Q: What does LDA give for polar orthorhombic (Pca21) HfO2 with uncompensated vacancies on 4.69% of the O sites (stress-free, Hf32O61 cell, uniform polarization reversal with oxygen crossing the cation planes, through Pbcm) (remark: the same calculation in r2SCAN+rVV10 missed its lab check; real films switch at far lower fields)?
A: The intrinsic coercive field from the path's steepest slope (forward) is 14.4 MV/cm and the intrinsic coercive field from the path's steepest slope (backward) is 14.4 MV/cm.

Task: estimate the LDA result for wz-AlN with B on 25% of all cation sites, added plane by plane to adjacent (0001) layers (stress-free, Al36B12N48 cell, uniform polarization reversal through the layered hexagonal structure) (remark: the same calculation in r2SCAN+rVV10 missed its lab check; real films switch at far lower fields).
Answer: intrinsic coercive field from the path's steepest slope (forward) 54.3 MV/cm and intrinsic coercive field from the path's steepest slope (backward) 54.2 MV/cm

Q: What does r2SCAN+rVV10 give for polar orthorhombic (Pca21) Hf$_{0.5}$Zr$_{0.5}$O$_2$ with B on 12.5% of the cation sites and compensating vacancies on 3.12% of the O sites (stress-free, one quasi-random Hf14Zr14B4O62 cell, uniform polarization reversal with oxygen crossing the cation planes, through Pbcm) (remark: this method missed its lab check; real films switch at far lower fields)?
A: The intrinsic coercive field from the path's steepest slope (forward) is 40.0 MV/cm and the intrinsic coercive field from the path's steepest slope (backward) is 44.4 MV/cm.

Q: What does r2SCAN give for Sc-doped wurtzite AlN with Sc on 50% of cation sites ((0001) film at -1% biaxial strain, one quasi-random Al24Sc24N48 cell, uniform polarization reversal through the layered hexagonal structure) (remark: the same calculation in r2SCAN+rVV10 missed its lab check; real films switch at far lower fields)?
A: The intrinsic coercive field from the path's steepest slope (forward) is 16.0 MV/cm and the intrinsic coercive field from the path's steepest slope (backward) is 15.5 MV/cm.

Task: estimate the r2SCAN result for ZrO$_2$ in the polar orthorhombic Pca2_1 structure with La replacing 6.25% and Ce replacing 3.12% of the cations, charge-balanced by vacancies on 1.56% of the O sites (stress-free, one quasi-random Zr29La2CeO63 cell, uniform polarization reversal through the tetragonal structure) (remark: the same calculation in r2SCAN+rVV10 missed its lab check; real films switch at far lower fields).
Answer: intrinsic coercive field from the path's steepest slope (forward) 7.4 MV/cm and intrinsic coercive field from the path's steepest slope (backward) 3.5 MV/cm

Task: estimate the LDA result for polar orthorhombic (Pca21) Hf0.5Zr0.5O2 with La on 12.5% of the cation sites, Ti on 6.25% of the cation sites and compensating vacancies on 3.12% of the O sites (stress-free, one quasi-random Hf13Zr13La4Ti2O62 cell, uniform polarization reversal with the polar and spacer layers swapping roles) (remark: the same calculation in r2SCAN+rVV10 missed its lab check; includes an atom's hop to another site; real films switch at far lower fields).
Answer: intrinsic coercive field from the path's steepest slope (forward) 9.5 MV/cm and intrinsic coercive field from the path's steepest slope (backward) 3.8 MV/cm

Task: estimate the r2SCAN result for Pca2₁ Hf$_{0.5}$Zr$_{0.5}$O$_2$ with 3.12% Si on the cation sites (stress-free, one quasi-random Zr16Hf15SiO64 cell, uniform polarization reversal with the polar and spacer layers swapping roles) (remark: the same calculation in r2SCAN+rVV10 missed its lab check; another path to the same state is lower; real films switch at far lower fields).
Answer: intrinsic coercive field from the path's steepest slope (forward) 10.1 MV/cm and intrinsic coercive field from the path's steepest slope (backward) 11.4 MV/cm

Task: estimate the PBEsol result for Y-doped wurtzite GaN with Y on 16.7% of cation sites ((0001) film at 0% biaxial strain, one quasi-random Ga40Y8N48 cell, uniform polarization reversal through the layered hexagonal structure) (remark: the same calculation in r2SCAN+rVV10 missed its lab check; real films switch at far lower fields).
Answer: intrinsic coercive field from the path's steepest slope (forward) 34.7 MV/cm and intrinsic coercive field from the path's steepest slope (backward) 34.9 MV/cm

Task: estimate the LDA result for polar orthorhombic (Pca21) HfO$_2$ with Bi on 12.5% of the cation sites and compensating vacancies on 3.12% of the O sites (stress-free, one quasi-random Hf28Bi4O62 cell, uniform polarization reversal with oxygen crossing the cation planes, through Pbcm) (remark: the same calculation in r2SCAN+rVV10 missed its lab check; real films switch at far lower fields).
Answer: intrinsic coercive field from the path's steepest slope (forward) 18.4 MV/cm and intrinsic coercive field from the path's steepest slope (backward) 16.0 MV/cm

Q: What does r2SCAN+rVV10 give for polar orthorhombic (Pca21) HfO2 with Lu on 12.5% of the cation sites and Ta on 12.5% of the cation sites (stress-free, one quasi-random Hf24Lu4Ta4O64 cell, uniform polarization reversal with oxygen crossing the cation planes, through Pbcm) (remark: this method missed its lab check; real films switch at far lower fields)?
A: The intrinsic coercive field from the path's steepest slope (forward) is 17.8 MV/cm and the intrinsic coercive field from the path's steepest slope (backward) is 18.3 MV/cm.

Task: estimate the LDA result for polar orthorhombic (Pca21) Hf0.5Zr0.5O2 with Ga on 18.8% of the cation sites and compensating vacancies on 4.69% of the O sites (stress-free, one quasi-random Hf13Zr13Ga6O61 cell, uniform polarization reversal with oxygen crossing the cation planes, through Pbcm) (remark: the same calculation in r2SCAN+rVV10 missed its lab check; real films switch at far lower fields).
Answer: intrinsic coercive field from the path's steepest slope (forward) 14.8 MV/cm and intrinsic coercive field from the path's steepest slope (backward) 17.3 MV/cm

Q: What does r2SCAN+rVV10 give for polar orthorhombic (Pca21) Hf$_{0.5}$Zr$_{0.5}$O$_2$ with Gd on 3.12% of the cation sites and Ta on 3.12% of the cation sites (stress-free, one quasi-random Hf15Zr15GdTaO64 cell, uniform polarization reversal with oxygen crossing the cation planes, through Pbcm) (remark: this method missed its lab check; real films switch at far lower fields)?
A: The intrinsic coercive field from the path's steepest slope (forward) is 15.8 MV/cm and the intrinsic coercive field from the path's steepest slope (backward) is 16.1 MV/cm.